{"formula": "Bi3 K2 Pb1", "sg": "R3̄m", "xc": "r2SCAN", "net magnetic moment [μB per atom]": 0.00}
{"formula": "Rh1 Sb1 Zr1", "sg": "F4̄3m", "xc": "r2SCAN", "net magnetic moment [μB per atom]": 0.00}
{"formula": "As2 Au3 Cs3", "sg": "R3̄m", "xc": "r2SCAN+rVV10", "net magnetic moment [μB per atom]": 0.00}
{"formula": "akaganeite (FeO(OH))", "sg": "I4/m", "xc": "r2SCAN+U", "net magnetic moment [μB per atom]": 0.00}
{"formula": "F12 Fe3 Li2 Ni1", "sg": "P2", "xc": "HSE06", "net magnetic moment [μB per atom]": 0.67}
{"formula": "Fe1 K1 O2", "sg": "C2", "xc": "r2SCAN+U", "net magnetic moment [μB per atom]": 0.00}
{"formula": "U4BC3", "sg": "C2/m", "xc": "r2SCAN", "net magnetic moment [μB per atom]": 0.00}
{"formula": "H7 Mg2 Mn1", "sg": "P4̄2m", "xc": "r2SCAN", "net magnetic moment [μB per atom]": 0.00}
{"formula": "YAsSe", "sg": "Pnma", "xc": "PBE", "net magnetic moment [μB per atom]": 0.00}
{"formula": "Al1 Li1 Sn2 Sr2", "sg": "Pmc2₁", "xc": "PBE", "net magnetic moment [μB per atom]": 0.00}
{"formula": "Ag1 Ba1 O3", "sg": "Pm3̄m", "xc": "r2SCAN", "net magnetic moment [μB per atom]": 0.00}
{"formula": "Mn1 Mo1 O4", "sg": "I4₁/a", "xc": "PBE+U", "net magnetic moment [μB per atom]": 0.00}
{"formula": "F10 K3 Ni2", "sg": "Pmmm", "xc": "r2SCAN+U", "remark": "the magnetic order is undecided", "net magnetic moment [μB per atom]": 0.07}
{"formula": "Ag3 F7 Ni2", "sg": "C2/m", "xc": "r2SCAN+U", "remark": "the magnetic order is undecided", "net magnetic moment [μB per atom]": 0.33}
{"formula": "ordered In₀.₇₅Ga₀.₂₅S", "sg": "P6̄m2", "xc": "r2SCAN", "net magnetic moment [μB per atom]": 0.00}
{"formula": "Ag3 As1 S4", "sg": "Pmn2₁", "xc": "PBE", "net magnetic moment [μB per atom]": 0.00}